DFT results

DFT (LDA) gives Ge7C (space group Amm2) (-1.6% biaxial strain in the (001) plane) a calculated band gap E_g of 0.00 eV. DFT-PBEsol predicts that Al2InGa2As5 (space group Cm) (+1.2% biaxial strain in the (010) plane) has a calculated band gap E_g of 0.48 eV. DFT-HSE06 gives V4GaSnC2 (space group P-6m2) (on the lattice of V4GaGeC2) a calculated band gap E_g of 0.00 eV. rSCAN predicts that BaTe (space group P6_3/mmc) has a calculated band gap E_g of 1.59 eV. DFT-HSE06 predicts that monoclinic CoAs2 (-0.5% uniaxial strain along [010]) has a calculated band gap E_g of 0.27 eV. Experimentally, unstrained CoAs2 (P21/c) has a band gap of 0.35 eV (thermal gap, approximate). r2SCAN+rVV10 gives TaW2CN2 (space group C2) (at 5 GPa) a calculated band gap E_g of 0.00 eV. HISS gives BaSrRh4Ge2As2 (space group Amm2) a calculated band gap E_g of 0.00 eV. SCAN predicts that B5AlP4As2 (space group P3m1) has a calculated band gap E_g of 0.00 eV.